Computed values

* CH3CCHC(CH2)O adsorbed on Co/Si-terminated CoSi(100) precovered with 15.4 Si per nm², 1.17 nm² cell: optB88-vdW//rev-vdW-DF2 (remark: the same calculation in rev-vdW-DF2 missed its lab check on clean surfaces; the surface itself rearranges) reaction energy to form it from the gases CH₄, H₂O and H₂ 4.03 eV, adsorption energy difference from the bare surface (positive if weaker) -0.33 eV